First-principles data

formula, method, d_min(Rh_ads-Rh_surf) [Å], maximum Rh-C bond length within the adsorbate [Å], C–H bond length in the adsorbate [Å], internal C-C bond length of the adsorbate [Å]
Rh(CH₂CHCH₂)/Rh(111) adsorption system, rev-vdW-DF2, 2.47, 2.15, 1.09, 1.42